Simulation summary

Crystal	Case	Theory	Remark	d_min(W–W) [Å]	d_max(W–W) [Å]	Surface–adsorbate W–S bond length [Å]
uncovered (110) face of tungsten	surface W atom (bonded to 10 W, and to S of the adsorbate; level with the adsorbate-free surface's top heavy atom; one of 3 alike) beside reacted SF4 (split into S (on W) and 4 × F (on W)), coverage 0.88 per nm²	r2SCAN+rVV10	other products may be lower	2.65	3.32	2.41